Computed values

According to RPBE, P substituting for Cu at the (101)[010] symmetric tilt grain boundary in θ-CuAl2 (1.08 solute atoms per nm²) (remark: not checked against measurements; a lower structure of the clean boundary exists; the solute's site lies off the boundary plane) has a segregation energy relative to the equivalent site in bulk CuAl2 (negative if bound), most stable site of 0.04 eV.